DFT results

At the PBE level, Al2AsSb (space group No. 156) shows a cell volume per atom of 26.7 Å³/atom.